Simulation summary

monoclinic ZrO2 (P2_1/c), pair made of chlorine at the oxygen position and strontium at the zirconium position, q = -2, S = 1/2, 3-fold coordinated O site with a mean Zr–O distance of 2.09 Å, approximate C1 symmetry by HSE06 -> total spin population on the Cl atoms 0.01 electrons, total spin population on the O atoms 0.28 electrons, total spin population on the Sr atoms 0.00 electrons, total spin population on the Zr atoms 0.71 electrons